compound	method	remark	formation energy E_f with respect to solid molybdenum and gaseous HCl, NH₃, H₂O and H₂ [eV]
MoO(HCl)(NH)Cl adsorbed on Mo/N-terminated β-Mo2N(001)	r2SCAN+rVV10//rev-vdW-DF2	the same calculation in rev-vdW-DF2 missed its lab check; some starts fell apart, so it may be short-lived	-3.59